Simulation summary

formula, space group, system, theory, remark, result
Tl2ZnSnSe4(100) surface, "I-42m, no. 121", film thickness 4.0 Å, HSE06 hybrid DFT, -, average nearest-neighbor distance 2.735 Å; z_max − z_min of the slab's atomic positions 2.507 Å; minimum distance between any two atoms 2.531 Å
LaAu2Zn2, "I4/mmm, no. 139", "neutral Vac_La, 25-site supercell, all Δμ = 0 relative to the elemental phases", HSE06 hybrid DFT, doubtful: it includes the strain energy of another functional's geometry, defect formation enthalpy ΔH_f 3.7 eV
SrCaYO3, C2/m, -, r2SCAN-L, -, computed E_gap 0.0 eV
Zr4Ru3Rh, "Amm2, no. 38", -, DFT (PBEsol), -, formation energy from the elements -0.6 eV atom⁻¹
ordered In0.125Ga0.375Al0.5Sb, "C2, no. 5", -, DFT (PBEsol), -, electron effective mass 0.06 m_e
Fe4Ni5(100) surface, "I4/mmm, no. 139", film thickness 3.8 Å, DFT (PBEsol), -, N(E) within ~0.2 eV of E_F 1.172 states/eV per atom; spin polarization around the Fermi energy -63.17 %; maximum spin magnetic moment on a single atom 2.910 μB
PdAu3Ag5Sn3, "P3m1, no. 156", "In_Pd, 1-in-4 replacement", HSE06 hybrid DFT, doubtful, substitution energy E_sub 0.5 eV
TiV5, "Cmmm, no. 65", -, r2SCAN+D3(BJ), -, N(E) within ~0.2 eV of E_F 1.588 states/eV per atom
Fr4NaAg3S4, "C2/m, no. 12", -, DFT (PBEsol), -, m_h* (harmonic average over directions) 1.092 m_e; Hill-averaged shear modulus G_H 5.98 GPa; VRH-averaged elastic modulus E 15.77 GPa; FrAgS–FrNaS mixing energy (Cmcm endmembers as reference) -1.385 meV per atom; VRH Poisson's ratio 0.320; v_L (polycrystal) 2.014 km/s
V3PdCu, "I4mm, no. 107", -, MACE-MPA-0 (machine-learned potential), -, wavenumber of the lowest-lying optical phonon at the Brillouin zone centre (negative if imaginary) 119.8 1/cm
Sr2RuH6(110) surface, "Fm-3m, no. 225", film thickness 5.3 Å, HSE06 hybrid DFT, -, computed smallest direct gap 3.158 eV
NiFe, -, "(110)-oriented film, t_film ≈ 10 Å, surface ∥ parent {110}_cubic, outermost Fe → Mo", vdW-DF-cx, -, work function φ 3.8 eV
Nb4AlC2P(11-20) surface, "P-6m2, no. 187", film thickness 7.9 Å, HSE06 hybrid DFT, doubtful: it includes the strain energy of another functional's geometry, E_surf 2.7 J m-2
stannite Cu2ZnGeTe4, -, "Pd_Cu, 25% Pd doping", HSE06 hybrid DFT, -, computed energy gap between occupied and unoccupied states 0.000 eV
BiIn3Sb2Te9, "P1, no. 1", "neutral Bi_In (site 3 of 3), 30-site supercell, all Δμ = 0 relative to the elemental phases", r2SCAN+D3(BJ), -, defect formation enthalpy ΔH_f 0.4 eV
ordered Si0.5Ge0.25Sn0.25, "Ama2, no. 40", "neutral Vac_Sn, 32-site supercell, all Δμ = 0 relative to the elemental phases", rev-vdW-DF2, doubtful: it includes the strain energy of another functional's geometry, defect formation enthalpy ΔH_f -0.8 eV